DFT results

Crystal & Space group & Case & Method & Result \\
\hline
Sr2IrPt3Ga4 & C222 & Sn substituting for Ga (site 3 of 3), 1 in 12 & DFT-r2SCAN & density of states within about 0.4 eV of the Fermi level 0.431 states/eV per atom \\
RbTlAu$_{2}$I$_{4}$ & I222 & - & HISS+SOC & calculated band gap 3.35 eV \\